DFT results

| Crystal | Space group | Case | Method | Electronic DOS in a window of about ±0.4 eV centered on the Fermi energy [states/eV per atom] |
|---|---|---|---|---|
| Mg2YLuAu4Zn4 | P2/m | 1 + 1 superlattice | vdW-DF-cx | 0.433 |
| Y2Hf4C3N3 | P2/m | 1 + 1 superlattice | AM05 | 0.167 |
| YSiGe | P6/mmm | superlattice with 2/2 periodicity | r2SCAN+D3(BJ)+SOC | 0.487 |
| CaIrPtSi₂ | P4/nmm | - | rMS-RPBEl | 0.354 |